Computed values

r2SCAN+rVV10 gives an unsupported (100) nanosheet comprising 6 cationic layers of antipolar Pbca-HfO₂ (H₂O adsorbed on both surfaces at 2 per 26 Å² each, indexed to lattice parameters 10.0, 5.2 and 5.0 Å) (remark: this method missed its lab check; the bare film is only metastable) an energy change from the bare film (per H2O taken up, negative if favorable) of -2.016 eV.
rev-vdW-DF2 predicts that SiHCl₃ on the CH₃-modified NbSi₂(101̄2) slab (silicon termination, initial CH₃ surface density 7.8 per nm²) (surface cell area 1.53 nm²) (remark: the surface itself rearranges; may include a further rebuilding of the surface) has a longest Cl-Si bond length within the adsorbate of 2.05 Å and a Si-H bond length within the adsorbate of 1.48 Å.
PBEsol on HSE06 geometries gives an O vacancy with added H (charge +1; 1.0 Å into the amorphous InGaZnO4 from the interface; nearest its centre are H at 0.0 Å, In at 1.9 Å and In at 2.1 Å) in a stack of amorphous SiO2 on amorphous InGaZnO4 (model 2) (remark: atoms' shifts narrowly missed their lab check; one small model of the interface; includes a wider rearrangement of the stack) an initial-state In 3d binding-energy shift caused by the defect (one atom 1.9 Å from the defect's centre) of 0.55 eV, an initial-state In 3d binding-energy shift caused by the defect (one atom 2.1 Å from the defect's centre) of 0.99 eV, an initial-state O 1s binding-energy shift caused by the defect (one atom 2.5 Å from the defect's centre) of 0.22 eV, an initial-state O 1s binding-energy shift caused by the defect (one atom 2.6 Å from the defect's centre) of 2.40 eV, an initial-state Si 2p binding-energy shift caused by the defect (one atom 2.8 Å from the defect's centre) of 0.70 eV and an initial-state O 1s binding-energy shift caused by the defect (one atom 2.8 Å from the defect's centre, the 3rd highest in value of 3 sorts there) of 0.29 eV.
RPBE//rev-vdW-DF2 gives the reaction Si3H8* → SiH3SiHSiH3* + H* on Si-terminated MnP-type RhSi(011) (axes b < a < c) precovered with 4.4 PF3 per nm² (surface cell area 1.58 nm²) an energy of the transition state relative to the gas-phase reactant of 1.90 eV.
rev-vdW-DF2//r2SCAN+rVV10 gives the ligand transfer F* + Ga(CH3)3 → CH3* + GaF(CH3)2, which hands CH3 to a top Al atom (originally bonded to 2 O and 2 F) on fluorinated α-Al2O3(0001), with 10.2 F per nm² (1.37 nm² cell) (remark: not checked against measurements; the starting site has a lower form) a reaction energy (from the separated reactants to the separated products) of 0.26 eV.
HSE06 predicts that Re on Al's site in wurtzite AlN in P63mc (net spin 1 μB at charge -1 and 0 μB at charge -2, in a metastable form at charge -1) has a mass-weighted displacement ΔQ between the charge states (-1/-2) of 2.86 amu^½ Å and a largest displacement of an atom between the charge states (-1/-2) of 0.18 Å.
HSE06//r2SCAN+rVV10 predicts that the removal of one surface atom as GeCl(g) on Ge(100)-(2×1):H (one H on each dimer atom) with 4.7 H per nm² replaced by Cl (1.28 nm² surface cell) (remark: not checked against measurements; an upper bound) has a removal energy (at the easiest site found, with any ligands taken from the surface) of 4.55 eV.
rev-vdW-DF2 on r2SCAN+rVV10 geometries gives the reaction Si-O + NH3 → Si-NH2 + H-O of one molecule with one Si-O bond in low-density amorphous SiO₂ (for one representative 1.63 Å Si–O bond, attacked Si coordinated by 4 O, leaving O by 2 Si, Si–O–Si angle 127°) (remark: barely checked against measurements; the glass is a bond-switching model; other bonds change too; probably about 0.2 eV too low, to judge by coupled cluster on molecules; includes the molecule's move from another atom, where it may react more easily) an activation barrier (from the molecule's lowest state beside the bond) of 2.46 eV.
HSE06 on r2SCAN geometries gives an In atom (bonded to 4 O and 1 H; to 5 O without the defect; 2.24 Å from the defect) at an O vacancy holding one H (charge +1; as H on metal; the missing O was bonded to 4 In; nearest metals In at 2.0 Å, In at 2.4 Å, In at 2.4 Å, In at 2.9 Å and In at 3.4 Å) in amorphous In-Zn oxide (In:Zn = 5:1) (remark: such values missed their lab check, which had only other elements; a learned potential made the glass; the sign means little, as η is near 1) a quadrupole coupling C_Q of ¹¹⁵In of -268 MHz.
PBEsol ΔSCF on r2SCAN+rVV10 geometries predicts that a surface Ta atom (bonded to 5 N, and to F of the adsorbate; 0.5 Å below the adsorbate-free surface's top heavy atom) beside adsorbed atomic F on clean (100) facet of the cubic polymorph of TaN (distorted structure) (adsorbed at a surface density of 0.65 × 10¹⁴ per cm²) (remark: its lab check passed, but had no case like this; the thin slab distorts; the surface is metastable, as it has a lower form; the slab is probably too thin, so it may be 0.4 eV off) has a core-level Ta 4f7/2 binding-energy shift (relative to the substrate's own line) of 0.21 eV.
optB88-vdW//rev-vdW-DF2 gives the reaction Al(CH2CHCH2)(N(CH3)2)* → Al(CH2CHCH2)* + N(CH3)2* on Al-terminated Ni2Al3(10-11) (remark: the same calculation in rev-vdW-DF2 missed its lab check) an activation barrier from the adsorbed reactant of 0.82 eV.
HSE06 predicts that a C atom (bonded to 1 O at 1.43 Å and 3 Si at 1.91 to 1.95 Å; 3.1 Å from the defect's centre; 0.8 Å into the 4H-SiC from the interface at the C face (000-1) of 4H-SiC) at interstitial H (charge +1; 0.1 Å into the amorphous SiO2 from the interface at the C face (000-1) of 4H-SiC) in a stack of nitrogen-containing SiO₂ on the ±(0001) surfaces of 4H-SiC (remark: one small model of the interface) has an intrinsic-atomic-orbital (IAO) charge of C (ground state) of -0.55 e.
optB86b-vdW on r2SCAN geometries gives Os diffusing by the vacancy mechanism in N₃Nb₄ in I4/mmm, no. 139 (Nb-site substitutional–vacancy pair, vacancy also on the Nb site) (remark: not checked against measurements; activation energies built on it missed their lab check) a migration barrier (within the (001) plane) of 3.19 eV, a upper bound on the migration barrier (in all three dimensions) of 4.13 eV and a top of the highest hop in which the guest moves (above the lowest guest-vacancy pair) of 2.82 eV.
RPBE predicts that a Fe monomer at a close-packed step on Cu(100) (remark: the same calculation in r2SCAN+rVV10 missed its lab check on barriers) has a hopping barrier on the upper terrace of 0.522 eV, a hopping barrier along the step's foot of 0.302 eV, a barrier for descending the step by a hop, from its upper edge of 0.824 eV, a Ehrlich-Schwoebel barrier by a hop (descent saddle less terrace saddle) of 0.375 eV, a barrier for descending the step by exchange, from its upper edge of 0.400 eV and a Ehrlich-Schwoebel barrier by exchange (descent saddle less terrace saddle) of -0.048 eV.
RPBE//rev-vdW-DF2 gives the dissociation of adsorbed MoF₆ into adsorbed MoF₅ and F on CO-precovered Mo(110) (10.7 CO per nm²) (surface cell area 1.12 nm²) (remark: any barrier to entering the layer is left out) an energy of the transition state relative to the gas-phase reactant of 2.43 eV.
HSE06 gives Ge_Zr–V_O in baddeleyite (zirconia) (charge -1, spin 1/2, on the O site with 3 Zr at a mean 2.09 Å, about C1 symmetry, nucleus: O with 3 Zr at 2.07 to 2.16 Å, 2.93 Å from the atom with the most spin) an isotropic ¹⁷O hyperfine coupling a of -14.4 MHz, an axial ¹⁷O hyperfine coupling b (A∥ = a + 2b) of -2.08 MHz, a quadrupole coupling eQVzz/h of ¹⁷O of 0.90 MHz, a field-gradient asymmetry η of 0.38, a net spin on the atom (in its Voronoi cell) of 0.025 electrons and a net s spin on the atom (in its PAW sphere) of 0.002 electrons.